{"formula": "Mn2Co4AlGe", "sg": "P4/mmm", "case": "+1.5% uniaxial strain along [001]", "xc": "r²SCAN", "DOS near E_F (about ±0.2 eV) [states/eV per atom]": 0.450, "spin polarization ratio near the Fermi energy [%]": 58.26, "maximum atom-resolved spin moment [μ_B]": 3.112, "strain energy E_s [meV atom⁻¹]": 1.484, "uniaxial stress σ (positive in tension) [GPa]": 2.799}
{"formula": "FeCo₂Pd₅", "sg": "Cmmm", "xc": "GGA-PBEsol", "calculated bandgap [eV]": 0.0}
{"formula": "RuRhNi2Cu8", "sg": "I4/mmm", "xc": "r²SCAN", "formation energy [eV per atom]": 0.1}
{"formula": "Ag₃BiSe₄", "sg": "P4̄3m", "xc": "r²SCAN", "compression modulus [GPa]": 50}
{"formula": "Zn₃In₂Se₆", "sg": "R3", "case": "+2.25% uniaxial strain along [11-20], other dimensions held", "xc": "HSE12", "calculated min. direct gap [eV]": 2.166}
{"formula": "Si₆CSn₄Ge", "sg": "P1", "case": "-1.5% biaxial strain in the (010) plane", "xc": "GGA-PBEsol", "volume [Å³ per atom]": 22}
{"formula": "VAg₆In", "sg": "P4/mmm", "xc": "r²SCAN", "remark": "not the ground state", "ρ [g/cm³]": 9.504, "mean distance to the closest neighbouring atom [Å]": 2.896, "lattice constant a [Å]": 4.189, "c-axis length [Å]": 8.093, "average of the 12 shortest interatomic distances from the Ag site [Å]": 2.929}
{"formula": "GaCoF₆", "sg": "R3̄", "xc": "GGA-PBEsol", "volume [Å³ per atom]": 12}